| compound | system | functional | remark | result |
|---|---|---|---|---|
| first-layer C_Si antisite with one dangling bond and three C nearest neighbors close to the SiO2 interface on the polar surfaces of 4H-SiC (model 4) | 0.9 Å into the 4H-SiC from interface 1, the Si face, (0001), of 4H-SiC against SiO2, total charge 0, reaction: C-H → bare C + H in a nearby bond | HISS | one path at one site in one model; the same calculation in HSE06 missed its lab check | energy barrier from the initial state to the transition state 4.95 eV |
| dual cation-doped m-ZrO2 (P21/c) with Gd on 12.5% and Ti on 6.25% of cation sites and charge-compensating vacancies on 3.12% of O sites | cell and ions relaxed to zero stress, single Zr26Gd4Ti2O62 SQS cell | GGA-PBEsol | not checked against measurements | average high-frequency dielectric constant ε_∞ 5.22 |